DFT results

Calculations on MgZn (space group Amm2) with PBEsol yield a density of states N(E) averaged over approximately EF ± 0.4 eV of 0.294 states/eV per atom, a directionally averaged bare plasma frequency of 7.231 eV and a ρ0λ averaged over transport directions of 11.09 10⁻¹⁶ Ω m².